Calculated properties

zinc blende GaAs (space group F-43m), Os_Ga center, charge 0, spin 1/2, about C3v symmetry | DFT-HSE06 (remark: sensitive to the k-mesh) | spin population summed over all As atoms 0.25 electrons | spin population summed over all Ga atoms 0.21 electrons | spin population summed over all Os atoms 0.54 electrons